DFT results

- alpha-quartz SiO₂ [P3₂21], substitutional Bi on the Si site, charge 0, spin 1/2, about C1 symmetry, nucleus: Si with 4 O at 1.60 to 1.62 Å, 4.27 Å from the atom with the most spin: PBEsol on HSE06 geometries net spin on the atom (in its Voronoi cell) 0.005 electrons
- gas-phase protolysis Ta((CH3)3CN)(N(CH3)2)3 + CH3CH(CH3)OH → Ta(CH3CH(CH3)O)((CH3)3CN)(N(CH3)2)2 + HN(CH3)2: ωB97X-D3(BJ) reaction entropy at 298 K and 1 bar 1.7 J/(mol K), zero-point contribution to the reaction enthalpy 2.0 kJ/mol
- Si–N bond-breaking reaction between HF₂⁻ and a cluster mimicking silicon nitride (SiF₃-NHSiH₃) under aqueous conditions, with 6 extra explicit water molecules and 1 M etchant, via an associative route: PBE0-D3(BJ)/SMD//B3LYP-D4 (remark: this method missed its lab check) Gibbs energy of the fourth transition state relative to the separated reactants (Si-F forms, 25 °C) 21.7 kJ/mol, Gibbs energy of the fourth intermediate relative to the separated reactants (adduct, 25 °C) -40.4 kJ/mol, Gibbs energy of the fifth transition state relative to the separated reactants (Si-N breaks and H transfer, 25 °C) -15.9 kJ/mol, Gibbs energy of the product complex relative to the separated reactants (25 °C) -46.7 kJ/mol
- gaseous MoH2(SiHCl2)Cp(CO)2: ωB97X-D3(BJ) dipole moment 4.77 D
- O-precovered Ir(111)-(2×2) (¼ ML, fcc hollows) after F uptake of 11.8 per nm², removal of one surface atom as IrF4(g), 1.02 nm² supercell: RPBE//r2SCAN+rVV10 (remark: not checked against measurements; a rebuilt layer, which a real surface needn't reach; an upper bound; r2SCAN+rVV10's magnetism here may be an artefact) removal energy (at the easiest site found, with any ligands taken from the surface) 0.46 eV
- Si₂CN₄ [Aea2], substitutional Sb on the C site, Δμ_Sb = 0 eV, Δμ_C = 0 eV, relative to the elemental phases: r2SCAN with HSE06 band edges (remark: the host itself is unstable; the chemical potentials are unsure; not converged with the cell's size; an unsure finite-size correction; not checked against measurements) formation energy with Fermi level at valence band top (charge -3) 15.88 eV
- atomic Cl adsorbed on Al-terminated D023-ZrAl3(110): rev-vdW-DF2 shortest bond from adsorbate Cl to surface Al 2.38 Å
- hydroxylated hexagonal La2O3(0001), with 10.0 OH per nm², O atom (in C7H12HfNO; bonded to H and Hf, and to La of the surface; accepting an H bond from O) of the adsorbed product of the step O-Hf(C5H5)(NMe2)2* + H2O → O-Hf(C5H5)(NMe2)(OH)* + HNMe2 (earlier: HfCp(NMe2)3 binds at O-H and loses NMe2 as HNMe2), coverage 0.83 per nm²: PBEsol ΔSCF on r2SCAN+rVV10 geometries (remark: not checked against measurements; one of several forms of this termination; the surface is metastable, as it has a lower form; the product may have lower forms; a little less sure, as it converged slowly) core-level O 1s binding-energy shift (relative to O bonded to 2 H in gaseous H2O) -4.85 eV
- the aqueous oxidation of the Si-H bond of Si(SiH3)3-H (a cluster model of silicon) by H2O2, 3 further explicit waters, etchant at 1 mol/L, one-step oxidation: LC-ωPBE-D3(BJ)/SMD//B3LYP-D4 (remark: this method missed its lab check) Gibbs energy barrier at 25 °C (largest rise from the reactants or any minimum reached first) 167.4 kJ/mol, log10 of the Eyring rate per bond in s⁻¹ (25 °C, 1 mol/L of etchant) -16.5
- MgO, substitutional Zr on the Mg site, N↑ − N↓ equivalent to 1 μB at q = +1 and 2 μB at q = 0: r2SCAN meta-GGA (remark: such energies were too low in their lab check) vertical photoionization energy (electron release from charge 0) 1.81 eV, vertical emission energy if radiative (hole capture at charge 0) 3.88 eV
- WCl₅ on silicon-terminated tetragonal WSi₂(112) with a pre-existing N(CH₃)₂ coverage of 3.2 per nm², supercell area of 1.24 nm²: RPBE//rev-vdW-DF2 (remark: the same calculation in rev-vdW-DF2 missed its lab check on clean surfaces) adsorption energy (negative if bound) 0.78 eV, change in adsorption energy from the clean surface (positive if weaker) 2.10 eV
- AlN, substitutional Mg on the Al site paired with substitutional Zn on the Al site, charge 0, spin 1, about Cs symmetry, nucleus: Al with 4 N at 1.84 to 1.92 Å, 3.84 Å from the atom with the most spin, mean of 2 alike: PBEsol on HSE06 geometries quadrupole coupling eQVzz/h of ²⁷Al 4.37 MHz, net spin on the atom (in its Voronoi cell) 0.002 electrons
- Te_Se–V_Se complex with both defects in the same Se plane of free-standing monolayer 2H-WSe₂: rev-vdW-DF2 (remark: such values missed their lab check) transition level above valence band (0/-1) 1.47 eV, transition level below conduction band (0/-1) 0.13 eV, transition level relative to the vacuum level (0/-1) -3.85 eV
- a-In–Ga–Zn–O with cation ratio In:Ga:Zn = 2:1:3, O atom (of a hydroxyl; neighbours Zn at 2.05 Å (which has 4 O), In at 2.20 Å (6 O), In at 2.50 Å (6 O); H at 0.970 Å; 0.97 Å from the defect) at interstitial H (charge +1; as a hydroxyl; nearest metals Zn at 2.4 Å, In at 2.5 Å, Zn at 2.7 Å, In at 2.7 Å and Ga at 3.0 Å): LAK ΔSCF on r2SCAN geometries (remark: a learned potential made the glass; includes a lasting rearrangement of the glass; without the cell's charged background, about 0.2 eV higher per unit of positive charge) core-level O 1s binding-energy shift (relative to its element's mean in the defect-free film) 1.65 eV
- wurtzite GaN [P63mc], Be on Ga's site next to Mg on Ga's site, charge -1, spin 1/2, about C1 symmetry, nucleus: Ga with 4 N at 1.93 to 1.97 Å, 1.97 Å from the atom with the most spin: r2SCAN on HSE06 geometries (remark: the isotropic part lacks core polarization; in a test radical the isotropic part was over 25% off the all-electron value) isotropic ⁶⁹Ga hyperfine coupling a -94.1 MHz, axial ⁶⁹Ga hyperfine coupling b (A∥ = a + 2b) 1.96 MHz
- SiC [P63mc], N on Si's site at the Si core of the basal 30° Shockley partial, 4H polytype, Burgers vector 1/3⟨1-100⟩, line along ⟨11-20⟩, glide plane (0001), core structure: glide set, with its core atoms paired along the line, one defect per 12.3 Å of line: dielectric-dependent r2SCAN hybrid on r2SCAN geometries (remark: the same calculation in r2SCAN missed its lab check in Si) binding energy to the dislocation (positive if they attract, Fermi level at mid-gap, charge 0 at the core and +1 in the bulk) 3.34 eV
- amorphous In-Ga oxide (In:Ga = 3:1), O atom (of those within 4 Å) whose 1s level changes most at an O vacancy (charge 0): r2SCAN with a full core hole (remark: such values missed their lab check; a learned potential made the glass; some sites may ionize in a larger cell; some sites aren't minima in HSE06; some sites include a lasting rearrangement of the glass) onset of the O K-edge absorption (where the cross-section reaches 0.25 Mb, with 1 eV broadening, calibrated to ZnO's measured peak, mean over the 3 sites where it's bonded to 3 In and 1 Ga) 531.69 eV, onset of the O K-edge absorption (where the cross-section reaches 0.25 Mb, with 1 eV broadening, calibrated to ZnO's measured peak, mean over the 5 sites where it's bonded to 4 In) 531.18 eV, onset of the O K-edge absorption (where the cross-section reaches 0.25 Mb, with 1 eV broadening, calibrated to ZnO's measured peak, mean over the 3 sites where it's bonded to 1 In and 2 Ga) 531.83 eV, centroid of the O K-edge absorption (over 528 to 548 eV, with 1 eV broadening, calibrated to ZnO's measured peak, mean over 28 sites) 538.32 eV, centroid of the O K-edge absorption (over 528 to 548 eV, with 1 eV broadening, calibrated to ZnO's measured peak, lowest of 28 sites) 537.62 eV
- amorphous-phase La₂Si₂O₇, reaction La-O + HBr → La-Br + H-O of one molecule with one La-O bond, typical site, 2.64 Å La–O bond between the attacked La (bonded to 8 O) and the leaving O (bonded to 1 Si and 3 La, at 94°, 98° and 113° to the bond), molecule absent: r2SCAN+rVV10 (remark: a learned potential made the glass) Bader charge of the attacked La 2.22 e, Bader charge of the leaving O -1.56 e
- amorphous In-Ga-Zn oxide (In:Ga:Zn = 1:3:6), Ga atom (with a share of the trapped electrons; neighbours O at 1.88, 1.91 and 1.92 Å; nearest metal Zn at 2.56 Å; 1.56 Å from the defect) at an O vacancy (charge 0; the missing O was bonded to 1 Ga and 3 Zn; nearest metals Zn at 1.4 Å, Ga at 1.6 Å, Zn at 2.4 Å, Zn at 2.6 Å and Zn at 3.3 Å): r2SCAN meta-GGA (remark: a learned potential made the glass; includes a lasting rearrangement of the glass) gain of s electrons in the atom's sphere (relative to the same atom without the defect) 0.09
- gas-phase ligand exchange YCp3 + AlH3 → YHCp2 + AlH2Cp: PW6B95-D3(BJ)//ωB97X-D3(BJ) (remark: not checked against measurements) reaction enthalpy at 298 K 99.7 kJ/mol
- cleavage of the Ge-O bond in GeF₃-OSi(OH)₃ (a model cluster for Ge silicate) by aqueous H₃PO₄, with 3 extra explicit water molecules and 1 M etchant, via an associative route: ωB97M-V/SMD//B3LYP-D4 (remark: this method missed its lab check) electronic energy of the fourth transition state relative to the separated reactants (H transfer) -105.4 kJ/mol, electronic energy of the fourth intermediate relative to the separated reactants (adduct) -112.6 kJ/mol, electronic energy of the fifth transition state relative to the separated reactants (H transfer) -100.3 kJ/mol, electronic energy of the fifth intermediate relative to the separated reactants (adduct) -102.4 kJ/mol, electronic energy of the sixth transition state relative to the separated reactants (Ge-O breaks) -90.0 kJ/mol, electronic energy of the product complex relative to the separated reactants -100.2 kJ/mol
- an N vacancy with added O near the interface of Si2N2O on Si(001), 0.2 Å into the Si from interface 1: HSE06 hybrid DFT (remark: one site in one model; this method missed its lab check) transition level above valence band of Si (+1/0) 0.72 eV
- elementary step N₂H₄* → NH₂NH* + H* on EtCp-covered Mo(110) (2.3 EtCp nm⁻²), supercell area of 1.75 nm²: harmonic transition-state theory on RPBE//rev-vdW-DF2 log10 of the forward rate constant in s⁻¹ (200 °C) 5.4, log10 of the forward rate constant in s⁻¹ (300 °C) 6.7, log10 of the forward rate constant in s⁻¹ (400 °C) 7.7, log10 of the backward rate constant in s⁻¹ (300 °C, per site at unit coverages) 0.8
- rutile GeO2 [P42/mnm], N on O's site next to N on O's site, charge 0, spin 1, about C2h symmetry, nucleus: O with 3 Ge at 1.88 to 1.92 Å, 2.69 Å from the atom with the most spin, mean of 4 alike: HSE06 hybrid DFT principal ¹⁷O hyperfine value (smallest in size) -1.53 MHz, principal ¹⁷O hyperfine value (middle in size) -1.62 MHz, principal ¹⁷O hyperfine value (largest in size) -6.76 MHz, core-polarization part of the isotropic ¹⁷O hyperfine coupling 1.19 MHz
- the reaction Hf(NH2)CpCl2* → Hf(NH2)CpCl* + Cl* on Hf/N-terminated HfN(100): harmonic transition-state theory on rev-vdW-DF2 (remark: this method missed its lab check on barriers) log10 of the forward rate constant in s⁻¹ (200 °C) 9.6, log10 of the forward rate constant in s⁻¹ (300 °C) 10.2, log10 of the forward rate constant in s⁻¹ (400 °C) 10.5
- Al₂O₃ on the cation-terminated (001) face of In₀.₅Ga₀.₅As, Ga atom (bonded to 2 O at 1.84 to 1.85 Å and 2 As at 2.42 to 2.46 Å; 1.9 Å from the defect's centre; 0.9 Å into the In0.5Ga0.5As from the interface) at an O vacancy (charge +2; at the interface) in a stack: r2SCAN ΔSCF on HSE06 geometries (remark: atoms' shifts narrowly missed their lab check; one small model of the interface; the alloy is an ordered stand-in) core-level Ga 2p binding-energy shift (relative to the same atom without the defect) 0.44 eV
- InGaZnO₄ (amorphous, low density, 5.24 g/cm³), O atom (bonded to 1 Ga and 2 Zn; 2.98 Å from the defect) at an O vacancy (charge +2; the missing O was bonded to 1 In, 1 Ga and 1 Zn; nearest metals Ga at 2.4 Å, In at 2.5 Å, Zn at 2.6 Å, Ga at 2.8 Å and Zn at 3.3 Å): LAK on r2SCAN geometries (remark: such values missed their lab check; a learned potential made the glass; the sign means little, as η is near 1) quadrupole coupling C_Q of ¹⁷O 3.34 MHz
- SiO₂/4H-SiC (polar faces), C atom (bonded to 3 Si at 1.77 to 1.78 Å; 2.1 Å from the defect's centre; 5.9 Å into the 4H-SiC from the interface at the C face (000-1) of 4H-SiC) at a Si vacancy (charge -3; spin moment 1 μB; 3.8 Å into the 4H-SiC from the interface at the C face (000-1) of 4H-SiC) in a stack: PBEsol ΔSCF on HSE06 geometries (remark: atoms' shifts narrowly missed their lab check; one small model of the interface) initial-state part of the C 1s shift (relative to the same atom without the defect) -2.64 eV, final-state (screening) part of the C 1s shift (relative to the same atom without the defect) -0.25 eV
- lutetium-doped Hf₀.₅Zr₀.₅O₂ in the polar Pca2_1 phase, Lu on 6.25% of cation sites with compensating V_O on 1.56% of O sites, Hf₁₅Zr₁₅Lu₂O₆₃ SQS supercell, one configuration, matched to the polar phase's (111) plane at 0% biaxial strain, own lowest-energy orientation: HSE06 on r2SCAN+rVV10 geometries (remark: not checked against measurements) highest filled level relative to the polar Pca21 film's (aligned at the anions) 0.00 eV, lowest empty level relative to the polar Pca21 film's (aligned at the anions) 0.00 eV
- tetragonal Hf₀.₅Zr₀.₅O₂ (P42/nmc) whose cation sites are 6.25% Al and 3.12% Ti and whose O sites are 1.56% vacant for charge compensation, fully relaxed, single Zr₁₅Hf₁₄Al₂TiO₆₃ SQS: r2SCAN+rVV10 (remark: this method missed its lab check; the tetragonal cell is distorted, and is tetragonal only on average) energy relative to the polar Pca21 phase -11.0 meV per formula unit
- unsupported 6-cation-layer slab model of the (100) surface of cubic fluorite CeO₂ (Fm-3m), 1 O replaced by 2 F apiece on each surface per 29 Å² cell: r2SCAN+rVV10 (remark: not checked against measurements) mean bond length in cation layer 1 (counted from the surface, mean of both faces) 2.276 Å, mean bond length in cation layer 2 (counted from the surface, mean of both faces) 2.345 Å, mean bond length in cation layer 3 (counted from the surface, mean of both faces) 2.349 Å
- Ge [Fd3̄m], B on an interstitial site at the Shockley partial with a 90° angle between Burgers vector and dislocation line, Burgers vector 1/6⟨112⟩, line along ⟨110⟩, glide plane (111), core structure: glide set, with the double-period reconstruction, one defect per 16.1 Å of line: dielectric-dependent r2SCAN hybrid on r2SCAN geometries (remark: the same calculation in r2SCAN missed its lab check in Si; the core shifts or is rebuilt, so it depends on the defects' spacing; an electronic state is unsure) binding energy to the dislocation (positive if they attract, Fermi level at mid-gap, charge -1 at the core and +1 in the bulk) 2.48 eV